Simulation summary

Compound; Space group; System; Theory; Remark; Result
BaPt4Ga; F-43m; -; rSCAN; doubtful: it includes the strain energy of another functional's geometry; formation energy from the elements -0.5 eV per atom
ordered Hf0.5Zr0.5Ni2Al; P-6m2; -; r²SCAN; -; electrical resistivity at 300 K 22 micro-ohm cm
HgZn3Se2Te2; P3m1; -1.5% uniaxial strain along [11-20]; GGA-PBEsol; -; min. optical phonon freq. at Γ (imag. as negative) 20.06 cm-1
LiVTe2; P63/mmc; -; HSE; without LO-TO splitting; maximum zone-center phonon frequency (no LO-TO splitting) 346 cm-1